Q: What does transition-state theory on ωB97M-V//r2SCAN+rVV10 give for the etch step (*O)2SiF(OH) + HF(g) → (*O)SiF2(OH) + *OH (HF breaking the Si-O back bond) on amorphous SiO$_{2}$ surface bearing 4.1 OH per square nanometre (Si site, starting bonds (Å): F 1.59, O 1.59, O 1.61, O 1.63, cell 1.45 nm²) (remark: r2SCAN+rVV10 missed its lab check on barriers; a higher saddle may lie on the way; one patch of a glass that a learned potential made; one site of one small amorphous model; the reference surface relaxed to a lower form; the surface is metastable, as it has a lower form)?
A: The log10 of the rate of crossing the barrier in s⁻¹ (from the gas at 1 Torr, per free site, 250 °C) is -1.9, the log10 of the rate of crossing the barrier in s⁻¹ (from the gas at 1 Torr, per free site, 600 °C) is -0.1, the log10 of the rate constant of crossing the barrier in s⁻¹ (from the adsorbed state, 25 °C) is -6.6, the log10 of the rate constant of crossing the barrier in s⁻¹ (from the adsorbed state, 250 °C) is 1.5 and the log10 of the rate constant of crossing the barrier in s⁻¹ (from the adsorbed state, 600 °C) is 5.7.

Q: What does LAK on r2SCAN geometries give for an O atom (bonded to 3 In and 1 Zn; 2.52 Å from the defect) at interstitial H (charge -1; as H on metal; nearest metals In at 1.8 Å, In at 2.0 Å, Ga at 2.7 Å, Zn at 2.7 Å and Zn at 3.0 Å) in InGaZnO$_{4}$ in the amorphous state (remark: such values missed their lab check; a learned potential made the glass; usually not the lowest form at this charge; includes a lasting rearrangement of the glass)?
A: The quadrupole coupling C_Q of ¹⁷O is -2.35 MHz.